Computed values

Cs3Ag2Au (Immm, No. 71) was studied in DFT-PBE, where its mass density equals 4.04 g/cm^3, its energy relative to competing phases equals 64 meV atom⁻¹ and its E_coh per atom equals 1.75 eV atom⁻¹. Cs2Hg3F6 (I4/mmm) was studied in DFT (r2SCAN), where its mass density equals 6.32 g/cm^3, its energy relative to competing phases equals 214 meV atom⁻¹ and its E_coh per atom equals 2.54 eV atom⁻¹. Within DFT (r2SCAN), Ra2BaTeO6 (Fm-3m, No. 225) is found to have a mass density of 7.64 g/cm^3, an energy relative to competing phases of -16 meV atom⁻¹ and an E_coh per atom of 4.85 eV atom⁻¹. Measurements on Hg3Te2I2 (monoclinic, C2/c) find a density of 7.508 g/cm³ (calculated from X-ray cell). Within r²SCAN+rVV10, Hg3Te2I2 (Pmma) is found to have a mass density of 7.69 g/cm^3, an energy relative to competing phases of 81 meV atom⁻¹, an E_coh per atom of 1.66 eV atom⁻¹ and a D(E_F) of 0.10 per eV per atom. LiPdCuAu (P4/nmm, No. 129) (treated as non-magnetic) was studied in DFT (r2SCAN), where its mass density equals 11.14 g/cm^3, its E_coh per atom equals 3.56 eV atom⁻¹ and its D(E_F) equals 0.24 per eV per atom. Ag2AlCrO4 (R-3m, No. 166) was studied in DFT (r2SCAN), where its mass density equals 6.51 g/cm^3, its energy relative to competing phases equals 6 meV atom⁻¹ and its E_coh per atom equals 4.94 eV atom⁻¹. Within DFT-PBE, Sr2Pt (Pnnm, No. 58) is found to have a mass density of 5.38 g/cm^3, an energy relative to competing phases of 16 meV atom⁻¹, an E_coh per atom of 3.57 eV atom⁻¹ and a D(E_F) of 0.25 per eV per atom. Within DFT (r2SCAN), Mn4NiSn4 (P63/mmc) is found to have a mass density of 7.30 g/cm^3, an energy relative to competing phases of 23 meV atom⁻¹, an E_coh per atom of 3.48 eV atom⁻¹ and a D(E_F) of 0.46 per eV per atom. TiVC2 (Fd-3m, No. 227) was studied in DFT (r2SCAN), where its mass density equals 5.39 g/cm^3, its energy relative to competing phases equals 24 meV atom⁻¹, its E_coh per atom equals 6.91 eV atom⁻¹ and its D(E_F) equals 0.37 per eV per atom. Within r²SCAN+U, Ba3FeRuO7 (I4mm, No. 107) is found to have a mass density of 6.46 g/cm^3 and a D(E_F) of 0.06 per eV per atom. Within DFT (r2SCAN), B2 ZrRu (Pm-3m, No. 221) is found to have a mass density of 9.22 g/cm^3, an E_coh per atom of 6.71 eV atom⁻¹ and a D(E_F) of 0.23 per eV per atom. Within DFT (r2SCAN), Ca2FeN2 (Ibam, No. 72) is found to have a mass density of 3.89 g/cm^3, an energy relative to competing phases of 279 meV atom⁻¹ and an E_coh per atom of 4.30 eV atom⁻¹. Experimentally, PuF3 (P63/mmc) has a density of 9.488 g/cm³. Within DFT (r2SCAN), PuF3 (P63/mmc) is found to have a mass density of 9.57 g/cm^3, an energy relative to competing phases of 15 meV atom⁻¹ and an E_coh per atom of 5.65 eV atom⁻¹. Within r²SCAN+U, CoMnFeO4 (Imma, No. 74) is found to have a mass density of 5.22 g/cm^3 and an energy relative to competing phases of 32 meV atom⁻¹. As measured, Ga2O3 (R-3c) has a density of 6.44 g/cm³ (corundum, calculated from unit cell). As measured, Ga2O3 (β, monoclinic, C2/m) has a cohesive energy of 4.9031 eV per atom (0 K). Within r²SCAN+rVV10, alpha-Ga2O3 (R-3c) is found to have a mass density of 6.50 g/cm^3, an energy relative to competing phases of 7 meV atom⁻¹ and an E_coh per atom of 5.06 eV atom⁻¹. Within r²SCAN+rVV10, NiSnO2(OH)2 (P21/c) is found to have a mass density of 5.84 g/cm^3 and an E_coh per atom of 4.52 eV atom⁻¹. Within DFT (r2SCAN), Rb2AuF4 (I4/mmm, No. 139) is found to have a mass density of 5.23 g/cm^3, an energy relative to competing phases of 110 meV atom⁻¹, an E_coh per atom of 3.31 eV atom⁻¹ and a D(E_F) of 0.09 per eV per atom. Within r²SCAN+rVV10, Sc3RhO6 (R-3, No. 148) is found to have a mass density of 4.80 g/cm^3 and an E_coh per atom of 6.72 eV atom⁻¹. When NaAg(NO2)2 (II, Fdd2) is measured, the density is 3.26 g/cm³ (298 K). Within DFT (r2SCAN), NaAg(NO2)2 (sodium silver nitrite) (C2/m, No. 12) is found to have a mass density of 3.33 g/cm^3, an energy relative to competing phases of 154 meV atom⁻¹ and an E_coh per atom of 3.65 eV atom⁻¹. Within r²SCAN+rVV10, BaSnP (P4/nmm) is found to have a mass density of 4.94 g/cm^3, an energy relative to competing phases of 27 meV atom⁻¹, an E_coh per atom of 3.96 eV atom⁻¹ and a D(E_F) of 0.34 per eV per atom. LaGa (Pnma, No. 62) was studied in DFT (r2SCAN), where its mass density equals 6.23 g/cm^3, its E_coh per atom equals 4.07 eV atom⁻¹ and its D(E_F) equals 0.548 per eV per atom. Within DFT (r2SCAN), Er2O2(SO4) (I-42m, No. 121) is found to have a mass density of 6.97 g/cm^3 and an energy relative to competing phases of 58 meV atom⁻¹. In the lab, Li2O (Fm-3m) shows a density of 2013 kg/m³, or 2.013 g/cm³ (298 K) and a cohesive energy of 4.04 eV per atom (cubic, atomization enthalpy at 298 K, thermochemical cycle). α-dilithium oxide was studied in DFT (r2SCAN), where its mass density equals 2.08 g/cm^3, its energy relative to competing phases equals -315 meV atom⁻¹ and its E_coh per atom equals 3.98 eV atom⁻¹. Within r²SCAN+D4, GeS2Br6F6 (P-1, No. 2) is found to have a mass density of 3.27 g/cm^3.